{"formula": "m-hafnia", "case": "substitutional indium on the hafnium site paired with an oxygen vacancy defect, charge -2, spin 1/2, on the O site with 3 Hf at a mean 2.08 Å, about C1 symmetry, nucleus: Hf with 6 O at 2.10 to 2.24 Å, with the most spin", "xc": "DD-PBE0 on HSE06 geometries", "N↑ − N↓ in the atom's Voronoi cell [electrons]": 0.370}
{"formula": "3C-silicon carbide", "sg": "F-43m", "case": "carbon self-interstitial, 3C polytype, charge +1, spin 1/2, about D2 symmetry, nucleus: Si with 4 C at 1.87 to 1.90 Å, 3.08 Å from the atom with the most spin, mean of 4 alike", "xc": "r²SCAN on HSE06 geometries", "N↑ − N↓ in the atom's Voronoi cell [electrons]": 0.001}
{"formula": "hafnium silicate", "sg": "I41/amd", "case": "substitutional boron on the silicon site, charge 0, spin 1/2, about Cs symmetry, nucleus: Hf with 8 O at 2.12 to 2.31 Å, 4.42 Å from the atom with the most spin", "xc": "DD-PBE0 on HSE06 geometries", "N↑ − N↓ in the atom's Voronoi cell [electrons]": -0.001}
{"formula": "β-Si3N4", "sg": "P63/m", "case": "C on N's site next to P on Si's site, charge -1, spin 1/2, on the N site with 3 Si at a mean 1.74 Å, about Cs symmetry, nucleus: P with 1 C at 1.71 Å and 3 N at 1.73 to 1.82 Å, part of the defect and with the most spin", "xc": "DD-PBE0 on HSE06 geometries", "remark": "this charge is never the stable one", "N↑ − N↓ in the atom's Voronoi cell [electrons]": 0.401}
{"formula": "zincite (zinc oxide)", "case": "substitutional silver on the zinc site, charge 0, spin 1/2, about C3v symmetry, nucleus: Ag with 4 O at 2.08 to 2.21 Å, part of the defect and with the most spin", "xc": "HSE06 hybrid DFT", "N↑ − N↓ in the atom's Voronoi cell [electrons]": 0.454, "spin-up minus spin-down s occupation in the atom's PAW sphere [electrons]": -0.005, "p-orbital spin population in the atom's PAW sphere [electrons]": 0.006, "integrated d spin density inside the atomic PAW sphere [electrons]": 0.432, "atomic f spin population ρ_f (PAW sphere) [electrons]": 0.001}
{"formula": "hexagonal gallium nitride", "case": "substitutional titanium on the gallium site, charge 0, spin 1/2, about Cs symmetry, nucleus: Ga with 4 N at 1.94 to 1.95 Å, 3.2 Å from the atom with the most spin, mean of 2 alike", "xc": "r²SCAN on HSE06 geometries", "N↑ − N↓ in the atom's Voronoi cell [electrons]": 0.006}
{"formula": "α-quartz SiO2", "sg": "P3221", "case": "C on O's site next to Mg on Si's site, charge -1, spin 1/2, about C1 symmetry, nucleus: Si with 3 O at 1.63 to 1.65 Å and 1 C at 1.79 Å, 1.79 Å from the atom with the most spin", "xc": "PBEsol on HSE06 geometries", "N↑ − N↓ in the atom's Voronoi cell [electrons]": 0.061}
{"formula": "silicon-I", "case": "hydrogen interstitial defect paired with an oxygen interstitial defect, charge 0, spin 1/2, about Cs symmetry, nucleus: Si with 1 H at 1.72 Å and 3 Si at 2.32 Å, with the most spin", "xc": "r²SCAN on HSE06 geometries", "remark": "this charge is never the stable one; probably depends on the cell's size", "N↑ − N↓ in the atom's Voronoi cell [electrons]": 0.198}
{"formula": "sinoite (disilicon dinitride oxide)", "case": "substitutional aluminum on the silicon site paired with a nitrogen vacancy defect, charge +1, spin 1/2, about C1 symmetry, nucleus: Si with 1 O at 1.62 Å and 3 N at 1.71 to 1.75 Å, 2.89 Å from the atom with the most spin", "xc": "r²SCAN on HSE06 geometries", "remark": "this charge is never the stable one; not fully relaxed", "N↑ − N↓ in the atom's Voronoi cell [electrons]": 0.006}